Computed values

| compound | symmetry | system | functional | result | measured |
|---|---|---|---|---|---|
| C8H6N2S6 | P21/c | at 2 GPa | r²SCAN+D3(BJ) | electron band mass 0.46 mₑ | - |
| Bi4As2S3 | P-3m1, no. 164 | - | rVV10 | C13 27.51 GPa; C33 53.84 GPa; C44 29.65 GPa; Hill-averaged Poisson ratio 0.244 | - |
| MgLa2Zn3 | P4/mmm | - | r²SCAN+SOC | ΔH_f -0.23 eV/atom | - |
| LuZn4 | I4/mmm, no. 139 | - | HSE03 | calculated band-gap energy 0.00 eV | - |
| Cd2HfZrN4 | P2/m, no. 10 | - | DFT-HSE06 | ΔH_f -0.79 eV/atom | - |
| KMg4PAs2 | P4/mmm, no. 123 | - | DFT-HSE06 | lowest zone-center optical phonon frequency (negative if imaginary) 41.65 cm-1 | - |
| cinnabar-type HgO | - | -1.5% (10-10) biaxial strain | HSE06+D3 | cell parameter along the c axis 8.718 Å; D_calc 10.64 g/cm^3; average distance from each atom to its closest neighbor 2.034 Å; minimum first-shell coordination distance d_min of Hg 2.034 Å; longest Hg–neighbour distance in the first coordination sphere 2.035 Å; out-of-plane strain ε_⊥ for the (10-10) orientation 1.001 % | unstrained HgO (trigonal, P3121): a = 3.577, c = 8.681 Å, density 11.14 g/cm³ |
| HfCo2Ga | P4/mmm, no. 123 | - | DFT-PBEsol | D_calc 11.56 g/cm^3; average distance from each atom to its closest neighbor 2.585 Å | - |